At the r2SCAN level, UNa₄Se₅ [I4/m] shows a r2SCAN gap without the coupling of 0.74 eV.

According to r2SCAN, Sr7HfN6 [Pbcn] has a r2SCAN gap without the coupling of 1.57 eV.

At the r2SCAN level, KCa2Cd2Sb3 [Pnma] shows a r2SCAN gap without the coupling of 0.36 eV.

At the r2SCAN level, MgLiNaSe₂ [P3m1] shows a r2SCAN gap without the coupling of 2.83 eV.